## BiSc$_3$S$_6$ in P2$_1$/m, (010)-oriented surface, 7.5 Å thick film
HSE06 results
electron affinity: 3.9 eV

## Ga$_6$CoLa in P4/mmm, point defect Al$_\text{Ga}$ (next to 2 Co and 3 Ga), 1 out of 24
PBEsol results
substitution energy: -0.1 eV

## Zn$_7$Ir$_5$Sr in C2, neutral point defect Va$_\text{Ir}$ (next to 4 Ir and 6 Zn), 26-atom supercell
r2SCAN results
density of states within about 0.4 eV of the Fermi level: 0.505 states/eV per atom

## Zn$_2$OS in I$\bar{4}$2d, (110)-oriented surface, 8.7 Å thick film
rMS-RPBEl results
ionization energy: 5.8 eV

## Al$_2$InTi$_3$ in P4/mmm
r2SCAN+SOC results
volume: 17 Å³ per atom

## Ru$_2$SrGe$_2$ in Fddd, (001)-oriented surface, 9.7 Å thick film
PBEsol results
work function: 3.4 eV

## CrTi$_4$N$_5$ in R$\bar{3}$m, point defect O$_\text{N}$ (site 3 of 3), doped with 6.67% oxygen
HSE06 results
density of states within about 0.4 eV of the Fermi level: 0.272 states/eV per atom
spin polarisation near the Fermi level: -22.40 %
net spin moment of the cell: 6.155 μB
largest spin moment on one atom: 2.514 μB

## VTaNa$_2$Se$_4$ in P$\bar{6}$m2, (11$\bar{2}$0)-oriented surface, 6.9 Å thick film
r2SCAN+D3(BJ)-ATM results
remark: doubtful: it includes the strain energy of another functional's geometry
surface energy: 0.9 J/m²